Computed values

interstitially incorporated Zn in amorphous TiO2, charge state q = +2, arithmetic mean over cells
functional: DFT (r2SCAN)
remark: a learned potential made the glass
Bader charge of zinc (Zn) at the beginning of the diffusion hop: 1.40 e
total spin moment at the initial state (IS) of the hop: 0 μB
shortest interatomic distance to Zn in the initial state of migration: 1.98 Å
distortion energy of the amorphous matrix in the initial state of migration: 1.64 eV

H-covered 4H-SiC(11-20), reaction SiH3(g) + H* → SiH4(g) (abstraction by a radical) at a surface Si atom, 1.07 nm² cell
functional: r2SCAN+rVV10
remark: this method missed its lab check on barriers; a barrierless path may exist
ΔE‡ (from the adsorbed state): 0.19 eV
ETS relative to separated reactants: -0.01 eV
reverse barrier height with respect to the products in their adsorbed state: 0.26 eV
maximum uphill energy along the full pathway through desorption, from any state to any later one: 0.19 eV

reaction YBr2(NH2)(g) + e⁻ → YBr2⁻(g) + NH2(g)
functional: CCSD(T)//ωB97X-D3(BJ)
remark: not checked against measurements
0 K thermochemical limit for the reaction: 2.62 eV

F⁻-induced scission of the Al–O bond of Al(OH)2(H2O)-OSi(OH)3 (a model cluster for Al silicate) in water, explicit solvation by 3 further H2O, 1 mol dm⁻³ etchant, mechanism in which the metal first coordinates the new ligand
functional: r2SCAN-D4/SMD//B3LYP-D4
remark: this method missed its lab check; the metal has fewer neighbors than in many solids, so may react far more easily than its film; the metal may hold too few waters; ωB97M-V's barriers on metals are below measured ones; forms with a further bridge, which can be much lower, were left out
Δ‡G at 25 °C (greatest increase from the reactants or any preceding local minimum): 53.6 kJ mol⁻¹
log10 of the Eyring rate constant per bond (s⁻¹) at 25 °C and 1 M etchant: 3.4

diamond cubic Si in Fd-3m, B on Si's site next to a vacancy of Si, net spin 1 μB at charge 0 and 2 μB at charge -1
functional: DD-r2SCAN
remark: the spin is unsure; such values missed their lab check
vertical PL energy, conduction band electron captured by the defect at q = 0: 0.23 eV
vertical excitation energy from the defect level to the CBM, initial charge state -1: 0.63 eV
Eem for hole capture at q = -1 (vertical, if radiative): 0.52 eV
Franck-Condon photoionization energy for hole release from charge 0: 0.91 eV

(110) PbS surface in Fm-3m, No. 225, S site 0.13 Å under the highest surface atom, optimized 1×1 slab, 16.9 Å thick, cut between layers with spacing d = 2.11 Å, Pb + S termination at both top and bottom
functional: DFT (r2SCAN)
remark: may depend on the slab's thickness
out-of-plane displacement Δz from the bulk site (positive outward): -0.21 Å
displacement parallel to the surface from the ideal bulk site: 0.19 Å
q_Bader: -1.00 e
minimum S-Pb distance: 2.69 Å

amorphous In-Zn oxide (In:Zn = 1:5), O atom (bonded to 4 Zn; 3.96 Å from the defect) at an O vacancy holding one H (charge -1; as H on metal; the missing O was bonded to 4 Zn; nearest metals Zn at 1.8 Å, Zn at 1.9 Å, Zn at 2.2 Å, Zn at 2.8 Å and Zn at 3.4 Å)
functional: LAK on r2SCAN geometries
remark: such values missed their lab check; a learned potential made the glass; it may ionize in a larger cell; metals trap two of the electrons, and in HSE06 such forms are almost never as stable as charge +1
oxygen-17 quadrupolar coupling C_Q: -1.95 MHz

a-SiO2 slab with 4.1 surface OH per nm², reaction [C2F3O2]* + Ru(EtCp)2 → EtCp* + [C2F3O2]Ru(EtCp) (Ru(EtCp)2 = bis(ethylcyclopentadienyl)ruthenium) at a full inhibitor layer of CF3COOH (bound by CF3COOH + OH* → C2O2F3* + H2O; 3.4 per nm²), 1.45 nm² supercell
functional: optB88-vdW//r2SCAN+rVV10
remark: not checked against measurements; from a constrained structure, not a true saddle; one patch of a glass that a learned potential made; the slab has a lower form
ETS relative to the separated reactants: 2.17 eV

6-atom Al cluster on the bare m-HfO2(-111) surface, not reacted with the substrate
functional: HSE06+D3(BJ)//r2SCAN+rVV10
remark: the same calculation in r2SCAN+rVV10 missed its lab check; the flat form isn't level
energy of the heaped or upright form less the flat-lying form: -0.31 eV

fluorinated monoclinic ZrO2(-111), with 18.0 F per nm², reaction ZrH2* + F* + H2(g) → ZrH3* + HF(g) at a top Zr atom (originally bonded to already come out onto the surface, 6.4 Å from its site, and has 6 F), in a rebuilt form of the surface, 1.33 nm² cell
functional: HSE06-D3(BJ)//r2SCAN+rVV10
remark: not checked against measurements; includes a rearrangement of the surface; the surface has many rebuilt forms, and lower ones may exist; the surface is metastable, as it has a lower form
reaction energy of ligand uptake: 1.39 eV

polar orthorhombic (Pca2_1) HfO2, Y on 12.5% of cation sites, Ce on 6.25% of cation sites, compensating O vacancies on 3.12% of O sites, stress-free, one Hf26Y4Ce2O62 SQS, monodomain, 1 = long axis, 3 = polarization direction with fluorite as the nonpolar reference
functional: DFT (LDA)
remark: not checked against measurements; the polar phase is strongly distorted
elastic tensor component C11: 384 GPa
elastic tensor component C22: 416 GPa
elastic tensor component C33: 407 GPa
elastic tensor component C23: 145 GPa
elastic tensor component C13: 128 GPa
elastic tensor component C12: 147 GPa

a-InGaO (In:Ga = 1:2), O atom (bonded to 1 In and 2 Ga; to 3 Ga without the defect; 3.57 Å from the defect) at interstitial H (charge -1; as a hydroxyl; nearest metals Ga at 2.5 Å, In at 2.6 Å, Ga at 2.7 Å, In at 2.7 Å and In at 3.5 Å)
functional: DFT (r2SCAN)
remark: not checked against measurements; a learned potential made the glass; metals trap two of the electrons, and in HSE06 such forms are almost never as stable as charge +1; includes a lasting rearrangement of the glass; without the cell's charged background, about 0.2 eV higher per unit of positive charge; with the core hole its sign may differ
initial-state contribution to the O 1s binding energy shift from the average over O atoms in the defect-free film: -0.87 eV
O 1s BE shift (initial state only, same atom, defective minus pristine): -1.51 eV